Computed values

Q: What does DFT (LDA) give for MgAg2SiTe4 (I-4)?
A: The calculated lowest direct bandgap is 0.808 eV.